DFT results

- cubic IrPdCuAl (#216), uniaxial [110] strain of -0.5%: WC D(E) averaged from about 0.2 eV below to about 0.2 eV above E_F 0.377 states/eV per atom, avg. Fermi velocity v_F 5.384 10⁵ m/s
- ZrPd2Cu (I4/mmm): LDA D(E) averaged from about 0.2 eV below to about 0.2 eV above E_F 0.373 states/eV per atom, avg. Fermi velocity v_F 5.356 10⁵ m/s